DFT results

* LiPbPaS$_{4}$ (No. 74): HSE06 hybrid DFT theoretical energy gap 2.11 eV